Relaxed structures from a DFT study of an ordered monolayer of the carboxylic acid C3H6O2 (R-COOH → RCOO* + ½ H2, R = ethyl) on bare Al(111)

They can include metastable forms, forms that only their symmetry keeps from distorting, and reference structures, such as a clean host or a free molecule. Many lattices were held, and may come from another functional. Learned potentials proposed many of the starting structures, and made any amorphous part.

A slab (12 Al, 3 C, 5 H and 2 O atoms), relaxed in rev-vdW-DF2 with the first 6 atoms held:
22
Lattice="-4.2304 -2.4424 0 0 -4.8848 0 0 0 30" pbc="T T F"
Al -2.82 -3.257 1
Al 0 -3.257 1
Al -1.41 -0.814 1
Al -1.41 -4.071 3.303
Al -2.82 -1.628 3.303
Al 0 -1.628 3.303
Al -0.032 -4.875 5.697
Al -1.378 -2.433 5.697
Al -2.82 -4.94 5.762
Al -2.82 -3.227 7.911
Al -1.397 -5.686 8.236
Al -0.012 -3.243 8.239
O -3.949 -5.612 10.144
O -1.686 -5.618 10.141
C -2.817 -5.512 10.735
H -3.705 -3.183 11.786
H -1.919 -3.187 11.778
C -2.814 -5.131 12.191
C -2.81 -3.596 12.28
H -3.711 -5.544 12.676
H -1.916 -5.548 12.672
H -2.804 -3.271 13.331

A slab (12 Al, 3 C, 5 H and 2 O atoms), relaxed in rev-vdW-DF2 with the first 6 atoms held:
22
Lattice="-4.2304 -2.4424 0 0 -4.8848 0 0 0 30" pbc="T T F"
Al -2.82 -3.257 1
Al 0 -3.257 1
Al -1.41 -0.814 1
Al -1.41 -4.071 3.303
Al -2.82 -1.628 3.303
Al 0 -1.628 3.303
Al -2.854 -4.871 5.702
Al -4.201 -2.429 5.701
Al -1.413 -2.492 5.758
Al -1.412 -5.668 7.918
Al -4.219 -5.678 8.238
Al -2.834 -3.235 8.249
O -0.278 -3.195 10.144
O -2.539 -3.188 10.154
C -1.405 -3.134 10.747
C -1.397 -2.982 12.249
H -0.092 -1.248 12.29
H -3.482 -5.227 12.521
H -2.335 -2.483 12.537
H -1.444 -4 12.68
C -0.172 -2.237 12.766
H -0.228 -2.103 13.858

A slab (28 Al, 6 C, 10 H and 4 O atoms), relaxed in rev-vdW-DF2 with the first 14 atoms held:
48
Lattice="-9.8709 -2.4424 0 0 -4.8848 0 0 0 30" pbc="T T F"
Al -7.051 -5.699 1
Al -4.23 -5.699 1
Al -8.461 -3.257 1
Al -5.641 -3.257 1
Al -2.82 -3.257 1
Al 0 -3.257 1
Al -1.41 -0.814 1
Al -8.461 -6.513 3.303
Al -7.051 -4.071 3.303
Al -4.23 -4.071 3.303
Al -1.41 -4.071 3.303
Al -5.641 -1.628 3.303
Al -2.82 -1.628 3.303
Al 0 -1.628 3.303
Al -8.462 -4.866 5.593
Al -5.607 -4.862 5.625
Al -2.819 -4.914 5.617
Al -7.063 -2.472 5.619
Al -1.43 -2.424 5.594
Al -0.003 -0.037 5.635
Al -4.284 -2.415 5.675
Al -9.864 -5.688 7.831
Al -7.054 -5.669 7.861
Al -2.814 -3.281 7.886
Al -4.193 -5.699 8.185
Al -8.458 -3.253 8.238
Al -5.653 -3.27 8.207
Al -1.399 -0.832 8.159
O -4.393 -5.906 10.083
O -8.768 -3.265 10.148
O -5.557 -2.959 10.107
O -1.159 -0.842 10.069
C -5.08 -1.919 10.685
C -0.052 -0.879 10.706
H -7.559 -6.304 11.642
H -6.631 -4.782 11.646
C -5.447 -1.678 12.124
C -6.758 -5.75 12.157
C -0.098 -1 12.21
H -2.022 -1.997 12.394
H -2.113 -5.116 12.501
H -9.35 -4.317 12.478
H -4.636 -6.001 12.612
H -9.427 -2.571 12.621
H -5.58 -2.646 12.631
C -1.507 -1.106 12.784
H -7.065 -5.567 13.199
H -1.473 -1.172 13.881

A slab (28 Al, 6 C, 10 H and 4 O atoms), relaxed in rev-vdW-DF2 with the first 14 atoms held:
48
Lattice="-5.6405 -4.8848 0 1.4101 -7.3272 0 0 0 30" pbc="T T F"
Al -4.23 -10.584 1
Al -2.82 -8.141 1
Al 0 -8.141 1
Al -4.23 -5.699 1
Al -1.41 -5.699 1
Al -2.82 -3.257 1
Al 0 -3.257 1
Al -4.23 -8.956 3.303
Al -1.41 -8.956 3.303
Al -2.82 -6.513 3.303
Al 0 -6.513 3.303
Al -4.23 -4.071 3.303
Al -1.41 -4.071 3.303
Al 0 -1.628 3.303
Al -2.854 -9.803 5.618
Al -4.26 -7.367 5.603
Al -1.402 -7.339 5.627
Al 1.369 -7.326 5.624
Al -2.793 -4.915 5.61
Al -0.017 -4.915 5.729
Al -1.391 -2.443 5.657
Al -2.824 -8.189 7.914
Al -4.209 -5.716 7.851
Al -2.845 -3.319 7.899
Al 0.014 -3.268 8.114
Al -4.211 -10.632 8.234
Al -0.027 -8.215 8.151
Al -1.432 -5.763 8.22
O 0.008 -2.994 10.034
O -4.516 -10.579 10.133
O -1.141 -5.718 10.106
O -1.23 -1.109 10.084
C -0.455 -1.962 10.637
C -0.013 -5.658 10.715
H -4.009 -5.23 11.358
H -3.499 -6.925 11.488
C -4.118 -6.147 11.96
C 0.047 -1.702 12.033
C -0.064 -5.532 12.216
H -3.924 -9.191 12.449
H -0.822 -4.761 12.438
H -0.575 -0.93 12.505
H -0.498 -6.475 12.598
H -0.036 -2.627 12.625
H -3.641 -10.915 12.712
C -4.365 -10.105 12.874
H -3.728 -5.951 12.971
H -4.49 -9.963 13.958

A slab (28 Al, 6 C, 10 H and 4 O atoms), relaxed in rev-vdW-DF2 with the first 14 atoms held:
48
Lattice="-9.8709 -2.4424 0 0 -4.8848 0 0 0 30" pbc="T T F"
Al -7.051 -5.699 1
Al -4.23 -5.699 1
Al -8.461 -3.257 1
Al -5.641 -3.257 1
Al -2.82 -3.257 1
Al 0 -3.257 1
Al -1.41 -0.814 1
Al -8.461 -6.513 3.303
Al -7.051 -4.071 3.303
Al -4.23 -4.071 3.303
Al -1.41 -4.071 3.303
Al -5.641 -1.628 3.303
Al -2.82 -1.628 3.303
Al 0 -1.628 3.303
Al -8.476 -4.866 5.59
Al -5.634 -4.866 5.594
Al -9.869 -2.47 5.619
Al -7.056 -2.479 5.639
Al -4.243 -2.473 5.619
Al -1.458 -2.418 5.619
Al -2.778 -4.86 5.675
Al -7.063 -5.678 7.825
Al -4.247 -5.725 7.883
Al -0.021 -3.221 7.866
Al -8.475 -3.253 8.171
Al -5.659 -3.278 8.218
Al -2.86 -3.258 8.196
Al -1.402 -0.815 8.223
O -2.719 -3.513 10.093
O -8.216 -3.189 10.079
O -5.954 -3.228 10.125
O -1.564 -0.571 10.128
C -2.159 -4.483 10.711
C -7.098 -3.183 10.7
C -2.198 -4.467 12.219
C -7.122 -3.13 12.208
H -8.807 -6.663 12.447
H -4.356 -4.599 12.448
H -3.737 -2.939 12.395
H -1.369 -3.811 12.548
H -9.248 -3.494 12.479
H -6.333 -2.425 12.523
H -6.785 -4.123 12.563
H -1.965 -0.596 12.577
C -3.526 -3.951 12.771
C -8.482 -2.772 12.795
H -3.507 -3.93 13.871
H -8.438 -2.757 13.895

A slab (16 Al, 3 C, 5 H and 2 O atoms), relaxed in rev-vdW-DF2 with the first 8 atoms held:
26
Lattice="2.8203 4.8848 0 -2.8203 4.8848 0 0 0 30" pbc="T T F"
Al 0 1.628 1
Al -1.41 4.071 1
Al 1.41 4.071 1
Al 0 6.513 1
Al 0 3.257 3.303
Al -1.41 5.699 3.303
Al 1.41 5.699 3.303
Al 0 8.141 3.303
Al -1.404 2.45 5.65
Al 1.405 2.45 5.648
Al 0.001 4.865 5.672
Al -0.002 9.733 5.719
Al -0.001 1.705 7.941
Al 0.003 6.548 7.928
Al -1.396 4.113 8.298
Al 1.398 4.103 8.353
O 1.706 4.144 10.249
O -1.674 4.167 10.195
C 0.032 9.071 10.822
C 0.063 9.145 12.328
H -1.056 5.599 12.517
H -0.63 3.884 12.605
H 2.101 4.976 12.633
H -0.278 8.16 12.7
C -1.39 4.622 12.9
H -1.432 4.672 13.998

A slab (16 Al, 3 C, 5 H and 2 O atoms), relaxed in rev-vdW-DF2 with the first 8 atoms held:
26
Lattice="-5.6405 0 0 0 -4.8848 0 0 0 30" pbc="T T F"
Al -2.82 -3.257 1
Al 0 -3.257 1
Al -4.23 -0.814 1
Al -1.41 -0.814 1
Al -4.23 -4.071 3.303
Al -1.41 -4.071 3.303
Al -2.82 -1.628 3.303
Al 0 -1.628 3.303
Al -1.429 -2.45 5.639
Al -5.627 -0.01 5.636
Al -2.858 -4.842 5.723
Al -4.198 -2.406 5.65
Al -5.62 -3.26 7.87
Al -1.4 -0.854 7.909
Al -2.777 -3.268 8.226
Al -4.229 -0.835 8.208
O -2.958 -3.521 10.125
O -4.19 -0.534 10.112
C -3.673 -4.41 10.711
H -5.346 -2.522 11.722
H -0.526 -4.101 11.783
C -4.013 -4.202 12.16
C -5.378 -3.49 12.248
H -3.227 -3.591 12.627
H -4.06 -0.297 12.662
H -0.005 -3.311 13.3

A slab (16 Al, 3 C, 5 H and 2 O atoms), relaxed in rev-vdW-DF2 with the first 8 atoms held:
26
Lattice="-5.6405 0 0 0 -4.8848 0 0 0 30" pbc="T T F"
Al -2.82 -3.257 1
Al 0 -3.257 1
Al -4.23 -0.814 1
Al -1.41 -0.814 1
Al -4.23 -4.071 3.303
Al -1.41 -4.071 3.303
Al -2.82 -1.628 3.303
Al 0 -1.628 3.303
Al -1.429 -2.454 5.641
Al -5.628 -0.011 5.633
Al -2.858 -4.842 5.734
Al -4.196 -2.407 5.652
Al -5.614 -3.272 7.876
Al -1.387 -0.865 7.908
Al -2.773 -3.275 8.245
Al -4.22 -0.844 8.186
O -2.925 -3.563 10.146
O -4.154 -0.574 10.086
C -3.595 -4.495 10.716
C -3.725 -4.469 12.218
H -0.259 -4.436 12.322
H -5.197 -1.182 12.376
H -3.559 -3.433 12.553
H -2.882 -0.183 12.614
C -5.058 -0.145 12.715
H -5.101 -0.122 13.814
